First-principles data

1. FrLi3S2 (P-3m1), biaxially strained by +2% in the (10-10) plane, cell otherwise fixed: DFT (r2SCAN) mean distance to the nearest neighbour 2.519 Å, shortest distance from S to its first shell of neighbours 2.235 Å, longest distance from S to its first shell of neighbours 2.235 Å
2. Al2La6O (Fm-3m), [110] axis strained by +1.5%, remaining dimensions unchanged: DFT (r2SCAN) mean distance to the nearest neighbour 2.750 Å, shortest distance from Al to its first shell of neighbours 3.577 Å, longest distance from Al to its first shell of neighbours 3.631 Å
3. RbCdYF6 (P312), on the lattice of RbCdBiF6: DFT (r2SCAN) mean distance to the nearest neighbour 2.278 Å, mean distance from the Y site to its 6 nearest neighbours 2.192 Å
4. Br6CsV (C2/m), using the CsVCl6 cell parameters: DFT-PBEsol mean distance to the nearest neighbour 2.544 Å, mean distance from the Br site to its first shell of neighbours 2.406 Å
5. ClFILa (R3m), biaxially strained by +1.5% in the (0001) plane, cell otherwise fixed: HSE06+D3 mean distance to the nearest neighbour 2.818 Å, shortest distance from Cl to its first shell of neighbours 2.980 Å, longest distance from Cl to its first shell of neighbours 2.987 Å
6. cubic antiperovskite Sr3GeO (Pm-3m), on the lattice of Sr3SnO: DFT (r2SCAN) mean distance to the nearest neighbour 2.787 Å, mean distance from the Ge site to its 12 nearest neighbours 3.640 Å
7. HfPtSe6Zr (P3m1), biaxially strained by +1% in the (0001) plane, cell otherwise fixed: r2SCAN+rVV10 mean distance to the nearest neighbour 2.632 Å, shortest distance from Hf to its first shell of neighbours 2.676 Å, longest distance from Hf to its first shell of neighbours 2.677 Å
8. SnVZr (P4/nmm), using the ZrTiSn cell parameters: DFT (r2SCAN) mean distance to the nearest neighbour 2.850 Å, mean distance from the V site to its 8 nearest neighbours 2.819 Å
9. Be5MgS2Te4 (P3m1), [0001] axis strained by +3%, remaining dimensions unchanged: hybrid DFT (HSE06) mean distance to the nearest neighbour 2.335 Å, shortest distance from Te to its first shell of neighbours 2.414 Å, longest distance from Te to its first shell of neighbours 2.670 Å
10. InIrMgZr (F-43m), biaxially strained by +3% in the (001) plane, cell otherwise fixed: DFT (r2SCAN) mean distance to the nearest neighbour 2.914 Å, shortest distance from Ir to its first shell of neighbours 2.914 Å, longest distance from Ir to its first shell of neighbours 2.914 Å
11. CdPb2S4Sn (R-3m), using the Pb2CdSnSe4 cell parameters: DFT (r2SCAN) mean distance to the nearest neighbour 2.977 Å, mean distance from the S site to its 6 nearest neighbours 3.009 Å
12. F2LiMn3S4 (P-3m1), [11-20] axis strained by +2%, remaining dimensions unchanged: r2SCAN+rVV10 mean distance to the nearest neighbour 2.310 Å, shortest distance from S to its first shell of neighbours 2.349 Å, longest distance from S to its first shell of neighbours 2.597 Å
13. CdSeTe4Zn4 (R3m), biaxially strained by +2.4% in the (10-10) plane, cell otherwise fixed: hybrid DFT (HSE06) mean distance to the nearest neighbour 2.657 Å, shortest distance from Se to its first shell of neighbours 2.511 Å, longest distance from Se to its first shell of neighbours 2.655 Å
14. ScAg2Ga (P4/mmm), on the lattice of ScPd2Ga: DFT (r2SCAN) mean distance to the nearest neighbour 2.755 Å, mean distance from the Ag site to its 14 nearest neighbours 2.947 Å
15. Ag2S4SiZn (Pmn21), biaxially strained by +2% in the (001) plane, cell otherwise fixed: DFT (r2SCAN) mean distance to the nearest neighbour 2.275 Å, shortest distance from S to its first shell of neighbours 2.136 Å, longest distance from S to its first shell of neighbours 2.614 Å
16. W2RuNi (Pmm2), +2% uniaxial strain along [001], other dimensions held: DFT (r2SCAN) mean distance to the nearest neighbour 2.667 Å, shortest distance from W to its first shell of neighbours 2.650 Å, longest distance from W to its first shell of neighbours 2.829 Å